First-principles data

## (101)-oriented alpha-cristobalite SiO₂ with 4.9 Q3 Si-OH surface sites per nm², band of the Si-O stretch of OH bonded to Si (the lower in wavenumber of 2 such; one mode per cell) at the reacting site after the step O-H* + Hf(MeCp)2Me(OMe) → O-Hf(MeCp)2(OMe)* + CH4, 1.6 nm² cell
r²SCAN+rVV10 results
remark: not checked against measurements; the product may have lower forms
IR band intensity per simulation cell (electric field along the surface normal): 72 km/mol